Calculated properties

When rhombohedral Zr₂PdZn₁₆ in R3m, No. 160 is calculated with DFT-r2SCAN, the states at the Fermi level is 0.29 per eV per atom.

We ran DFT-r2SCAN on tetragonal Sc₅Si₂As in I4/mcm, No. 140 and found that its states at the Fermi level is 0.76 per eV per atom.

When Dy3Sc2S7 in C2/m is calculated with DFT-r2SCAN, the states at the Fermi level is 0.11 per eV per atom.

We ran DFT-r2SCAN on orthorhombic CaPd₂Si in Pnma, No. 62 and found that its states at the Fermi level is 0.36 per eV per atom.

We ran DFT-r2SCAN on orthorhombic SrYCu₁₀ in Pmmm, No. 47 and found that its states at the Fermi level is 0.46 per eV per atom.

We ran DFT-r2SCAN on orthorhombic RhSn₃ in Cmce, No. 64 and found that its states at the Fermi level is 0.29 per eV per atom.

We ran DFT-r2SCAN on tetragonal Ti₃Pd₂Zn in P4mm, No. 99 and found that its states at the Fermi level is 0.66 per eV per atom.

We ran DFT-r2SCAN on HfIr6Al5 in Immm and found that its states at the Fermi level is 0.24 per eV per atom.

When tetragonal Ba₅Y in P4/mmm, No. 123 is calculated with DFT-r2SCAN, the states at the Fermi level is 0.96 per eV per atom.

When La2Ir4SnGe3 in P-4m2 is calculated with DFT-r2SCAN, the states at the Fermi level is 0.46 per eV per atom.

We ran DFT-r2SCAN on orthorhombic Y₃Ge₂S in Immm, No. 71 and found that its states at the Fermi level is 0.41 per eV per atom.

When cubic CuNi₂Te₄ in Fd3̄m, No. 227 is calculated with DFT-r2SCAN, the states at the Fermi level is 0.51 per eV per atom.